First-principles data

## the reaction SiBrCH3* → CH3* + SiBr* on Si-terminated TaSi2(10-12)
RPBE//rev-vdW-DF2 results
remark: not checked against measurements
reaction energy relative to isolated adsorbed species, without coadsorbate interactions: -0.17 eV